DFT results

Task: estimate the rev-vdW-DF2 result for SiH3CH3 adsorbed on Ru/Si-terminated CsCl-type RuSi(110) precovered with 8.2 CH3 per nm² (surface cell area 0.97 nm²) (remark: the surface itself rearranges; the layer rearranges into a higher form than its reference, and a lower one may exist).
Answer: shortest bond from adsorbate Si to surface Ru 2.44 Å, shortest bond from adsorbate Si to surface Si 2.86 Å, shortest bond from adsorbate H to surface Ru 1.67 Å, longest C-H bond length within the adsorbate 1.10 Å, C-Si bond length within the adsorbate 1.89 Å and longest Si-H bond length within the adsorbate 1.75 Å